Simulation summary

compound & space group & theory & softest optical mode frequency at q = 0 (negative if unstable) [cm-1] \\
\hline
LiIn2GaI4 & P2/m & PET-OMat-S (machine-learned potential) & -32.28 \\